Task: estimate the GGA-PBEsol result for Ti2V4Pd3 in Fmm2.
Answer: volume 14.3 Å³ per atom

Q: What does vdW-DF3-opt1 give for Cu4MgCd3Bi4 in No. 215?
A: The volume is 21.9 Å³ per atom.

Task: estimate the AM05 result for ZrNi2In5 in I4/mmm (+1.5% biaxial strain in the (001) plane).
Answer: volume 18.5 Å³ per atom

Task: estimate the MACE-MPA-0 (machine-learned potential) result for SrYMg4Pt2 in Amm2.
Answer: volume 23.3 Å³ per atom